| Compound | System | Theory | Remark | Molecular adsorption energy (negative if bound) [eV] |
|---|---|---|---|---|
| pristine W(110) | (cyclopentadienyl)tris(dimethylamido)hafnium adsorbed on a full inhibitor layer of iodoethane (bound by EtI → C2H4* + I* + ½ H2; 2.7 per nm²), A = 1.48 nm² per cell | r²SCAN+rVV10 | not checked against measurements | -0.77 |
| bare C54-phase TiSi2(001) | MoCl5 adsorbed on a full inhibitor layer of (dimethylamino)trimethylsilane (bound by SiMe3(NMe2) → SiC3H9* + C2H6N*; 1.3 per nm²), A = 1.57 nm² per cell | r²SCAN+rVV10 | not checked against measurements; includes a rearrangement of the surface; the slab has a lower form | -6.83 |